* gaseous Al(iPr)3: PBE0-D3(BJ) permanent dipole moment 0.14 D, ε$_{HOMO}$ -6.53 eV, calculated ΔE$_{HOMO}$-LUMO 5.87 eV, ZPVE 730.2 kJ/mol, S°(298 K) 526 J/(mol K), harmonic wavenumber of the strongest infrared band 3006 cm^-1
* Ti at the Σ3 (112)[1-10] symmetric tilt grain boundary in fcc Cu, one solute atom per 0.63 nm²: RPBE (remark: the same calculation in r2SCAN missed its lab check) E$_{seg}$,min (from a bulk Cu substitutional site, negative if bound) -0.16 eV
* ZrN (space group Fm-3m), Ni migration by the vacancy mechanism, on Zr's site, paired with a vacancy of Zr: HSE06 on r2SCAN geometries (remark: not checked against measurements; a hybrid on so coarse a k-mesh is unreliable in a metal; activation energies built on it missed their lab check) activation energy for migration in three dimensions 2.67 eV, highest saddle-point energy for solute jumps, relative to the most stable solute–vacancy pair 2.67 eV
* pristine Ru(0001), Cl atom (in Cl2Si; bonded to Si) of reacted SiH2Cl2 (split into Cl2Si (on Ru) and 2 × H (on Ru)), at a coverage of 0.99/nm²: RPBE ΔSCF on r2SCAN+rVV10 geometries (remark: not checked against measurements; other products may be lower) BE(Cl 2p3/2) + Φ(adsorbate-free surface) − BE(Cl 2p3/2, Cl bonded to Si in SiH$_2$Cl$_2$ gas) -2.60 eV
* gas-phase dissociative electron attachment e⁻ + GeH3(SiMe3) → GeH3 + SiMe3⁻: PBE0-D3(BJ)//ωB97X-D3(BJ) (remark: not checked against measurements) thermochemical threshold at 0 K 2.45 eV
* gas-phase dissociative ionization e⁻ + MoOCl(OtBu) → MoCl(OtBu)⁺ + O + 2 e⁻: PBE0-D3(BJ)//ωB97X-D3(BJ) (remark: not checked against measurements) thermochemical threshold at 0 K 13.63 eV
* anatase TiO2 with 1 N for O and 1 interstitial H in 8 formula units, lowest arrangement found, stress-free, space group Cm, the ideal anatase cell's axes a ≤ b: PBEsol on r2SCAN+rVV10 geometries (remark: not checked against measurements) average BEC of Ti along a 6.51 e, mean titanium dynamical effective charge along the b axis 6.45 e, Born effective charge along c averaged over all Ti ions 5.61 e, average BEC of O along a -3.42 e, mean oxygen dynamical effective charge along the b axis -3.13 e, Born effective charge along c averaged over all O ions -2.84 e
* Sn-doped rutile TiO$_2$ (1 Sn replacing Ti in 8 formula units), (001) film at -2% biaxial strain, space group Immm: r2SCAN+rVV10 (remark: not checked against measurements; functionals give different space groups) strain energy relative to the unstrained cell 29.7 meV per formula unit, ⟨σ$_∥$⟩ (tension positive) -7.9 GPa
* HfN (space group Fm$\bar{3}$m, No. 225), vacancy-mediated sodium diffusion, substitutional on the Hf site, paired with V_Hf: RPBE on r2SCAN geometries (remark: the same calculation in r2SCAN missed its lab check) E$_a$ for diffusion at constant c$_v$ 3.90 eV
* intermediate of the In(OH)F(H$_2$O)-OIn(OH)$_2$(H$_2$O) + HCl reaction (In$_2$O$_3$ cluster model, In–O cleavage, in water), 3 further explicit waters, etchant at 1 mol/L, its parts already together, a path on which the metal first binds the new group; at this point: with the bond whole and a new group other than water on the metal: ωB97M-V/SMD//B3LYP-D4 bond order (Wiberg) of the In–O linkage to the departing fragment 0.35, IAO charge on the central In atom 1.49 e, q$_{IAO}$(leaving O) -0.91 e, In-Cl Wiberg bond order (new bond) 0.65
* monoclinic HfO2 (space group P21/c), N on O's site next to interstitial H, on the O site with 4 Hf neighbours at a mean 2.20 Å, net spin 1 μB at charge -1 and 0 μB at charge -2, in a metastable form at charge -1: DD-r2SCAN (remark: one charge is never the lowest (negative U); the pair isn't bound at some charges; the host also self-traps holes; such values missed their lab check) vertical emission energy for recombination of a valence band hole with the defect in charge state -2 1.57 eV, vertical optical transition energy for hole ionization at q = -1 5.42 eV
* polar orthorhombic (Pca21) ZrO$_2$ with Gd on 12.5% of the cation sites and Ta on 12.5% of the cation sites, fully relaxed Zr$_{24}$Gd$_4$Ta$_4$O$_{64}$ supercell, one special quasi-random structure: DFT-LDA (remark: not checked against measurements; 4f levels left out) calculated energy gap (counting any defect levels) 3.56 eV
* α-quartz SiO2 (space group P3221), Mg on Si's site next to Mg on Si's site, charge 0: r2SCAN meta-GGA Q_O (Bader, single atom at r = 2.8 Å from the defect centre) -0.73 e, Q_Si (Bader, single atom at r = 3.5 Å from the defect centre) 3.22 e, Q_Si (Bader, single atom at r = 3.7 Å from the defect centre) 3.21 e, Q_Si (Bader, single atom at r = 3.8 Å from the defect centre) 3.22 e, Q_O (Bader, single atom at r = 3.8 Å from the defect centre) -1.61 e, Q_O (Bader, single atom at r = 4.3 Å from the defect centre) -1.61 e
* the gas-phase dissociative electron attachment e⁻ + BF(OH2) → B(OH2)⁻ (as loosely held pieces) + F: ωB97M-V//ωB97X-D3(BJ) (remark: not checked against measurements; the neutral has a lower form) thermochemical threshold at 0 K 1.94 eV
* tetragonal (P42/nmc) HfO2 with uncompensated vacancies on 3.12% of the O sites, stress-free, Hf32O62 cell: DFT-LDA (remark: the same calculation in r2SCAN+rVV10 missed its lab check) energy referenced to the polar Pca21 structure 61.9 meV per formula unit
* H-terminated Si(110) except at the reaction site, reaction SiH2Cl2(g) → SiHCl2* + H* (dissociative adsorption; SiHCl2 goes to the Ge atom and H to the Si atom) at two bonded surface atoms (bare Si and bare Ge), 1.25 nm² supercell: r2SCAN+rVV10 (remark: this method missed its lab check on barriers) energy barrier measured from the adsorbed state 0.34 eV, transition-state energy relative to the separated reactants -0.06 eV, reverse barrier 2.11 eV, overall activation energy, largest rise from any state to a later one 0.34 eV
* zinc blende GaP, gallium–phosphorus divacancy, charge +2, spin 1, about Cs symmetry, nucleus: P with 4 Ga at 2.36 to 2.38 Å, 6.61 Å from the atom with the most spin, mean of 2 alike: DD-PBE0 on HSE06 geometries (remark: the isotropic part lacks core polarization) ³¹P isotropic hyperfine interaction a$_{iso}$ 10.4 MHz, ³¹P anisotropic hyperfine coupling constant b (A∥ = a + 2b) 8.65 MHz
* aqueous [ReO4]⁻, tetrahedral, singlet: ωB97M-V/SMD//B3LYP-D4 with no outer waters Re–O(oxo) WBI 1.38
* amorphous In-Ga-Zn oxide (In:Ga:Zn = 2:3:1), Ga atom (with a share of the trapped electrons; neighbours O at 1.95, 1.98 and 2.02 Å; nearest metal In at 2.84 Å; 4.28 Å from the defect) at an O vacancy holding one H (charge -1; as H on metal; the missing O was bonded to 1 In and 2 Ga; nearest metals Ga at 1.6 Å, Ga at 2.2 Å, In at 2.5 Å, Ga at 2.7 Å and Ga at 3.5 Å): HSE06 on r2SCAN geometries (remark: such values missed their lab check; a learned potential made the glass; it may ionize in a larger cell; metals trap two of the electrons, and in HSE06 such forms are almost never as stable as charge +1) gallium-71 quadrupolar coupling C_Q -19.8 MHz, quadrupolar asymmetry 0.59
* additional O atom in a-Ti$_{35}$Al$_{15}$N$_{50}$, mean over cells, most stable site half filled in equilibrium with ideal triplet O2 gas: PBEsol on rescaled r2SCAN geometries (remark: not checked against measurements; a most stable site has a host atom moved to another place, and a lower one may have been missed; a learned potential made the glass) log₁₀(P$_{gas}$/1 bar) at T = 25 °C -156.4, log₁₀(P$_{gas}$/1 bar) at T = 100 °C -123.0, log₁₀(P$_{gas}$/1 bar) at T = 400 °C -64.0
* cubic Dy$_2$O$_3$, lanthanum-on-dysprosium substitution, site 8a, first coordination shell 6 × O, average site–O distance 2.28 Å: DD-RSH-CAM (remark: this charge state isn't settled) d$_{min}$(La–O), q = -1 2.37 Å, lanthanum displacement from the lattice site in the -1 charge state 0.14 Å
* isolated neutral Pd–Ta atom pair, most stable electronic state found within the spin-unrestricted approach: scalar-relativistic r2SCAN 2M_S at R = 1 Å 3, 2M_S at R = 1.1 Å 3, 2M_S at R = 1.2 Å 3, 2M_S at R = 1.3 Å 3, 2M_S at R = 1.4 Å 3, 2M_S at R = 1.5 Å 3
* a-Ga$_2$O$_3$, Ga atom (bonded to 4 O; 2.60 Å from the defect) at interstitial H (charge -1; as H on metal; nearest metals Ga at 1.6 Å, Ga at 2.2 Å, Ga at 2.5 Å, Ga at 2.6 Å and Ga at 3.2 Å): LAK on r2SCAN geometries (remark: such values missed their lab check; a learned potential made the glass; usually not the lowest form at this charge; includes a lasting rearrangement of the glass) gallium-71 quadrupolar coupling C_Q -15.1 MHz
* SnO$_2$ (P42/mnm) at a substitutional Mo doping level of 8.6×10²⁰/cm³ (3.12% of Sn positions), neutral dopants in a periodic supercell, undoped r2SCAN lattice parameters, without SOC: r2SCAN meta-GGA (remark: the same calculation in HSE06 missed its lab check; dopant states pin the Fermi level, so the carrier count is an estimate) calculated E$_g$(doped) − E$_g$(undoped), taken between host-like band edges 0.111 eV